DFT results

ThCu4Ag in F-43m by r2SCAN => shear modulus 45 GPa, Young's modulus 121 GPa
Cs₂Se₂ in Pbam by r2SCAN+rVV10 => shear modulus 10 GPa, Young's modulus 26 GPa